ferroelectric orthorhombic HfO2, F_O–Al_Hf, in its lowest form at each charge | r²SCAN (remark: not checked against measurements) | lowest of the three principal elastic dipole components, charge -2, Fermi level pinned to the VBM (positive = lattice dilation) -9.9 eV | middle of the three eigenvalues of the elastic dipole P, charge state q = -2, Fermi level pinned at the VBM, P > 0 for expansion -4.2 eV | highest principal component of the elastic dipole tensor, P_max (charge state -2, Fermi level at the valence band maximum, positive for expansion of the host) 4.0 eV
c-Si, H_i–C_i, in its lowest form at each charge | DD-r2SCAN | lowest of the three principal elastic dipole components, charge +1, Fermi level pinned to the VBM (positive = lattice dilation) -2.4 eV | middle of the three eigenvalues of the elastic dipole P, charge state q = +1, Fermi level pinned at the VBM, P > 0 for expansion 7.1 eV | highest principal component of the elastic dipole tensor, P_max (charge state +1, Fermi level at the valence band maximum, positive for expansion of the host) 16.0 eV
4H-SiC (space group P63mc), As on Si's site next to interstitial F, in its lowest form at each charge | r²SCAN (remark: the pair may not be bound; not checked against measurements) | lowest of the three principal elastic dipole components, charge +2, Fermi level pinned to the VBM (positive = lattice dilation) 11.9 eV | middle of the three eigenvalues of the elastic dipole P, charge state q = +2, Fermi level pinned at the VBM, P > 0 for expansion 12.3 eV | highest principal component of the elastic dipole tensor, P_max (charge state +2, Fermi level at the valence band maximum, positive for expansion of the host) 28.6 eV